With DFT-PBEsol, we obtain for monoclinic Cu2ZnSiS3Te in Cc (remark: doubtful: the gap is so narrow that the bands may be crossed or inverted) a computed band gap of 0.1 eV.
With HSE03, we obtain for a 2D form of monoclinic Zr2TiS4Se2 in Cm (layer number N = 1) a computed band gap of 1.0 eV.
Calculations on a trigonal RaAs2O6(10-11) slab in P-31m (t_film = 3.5 Å) with HISS yield a computed band gap of 6.4 eV.
With BEEF-vdW, we obtain for an orthorhombic MgYPd(001) slab in Pnma (t_film = 17.1 Å) a computed band gap of 0.0 eV.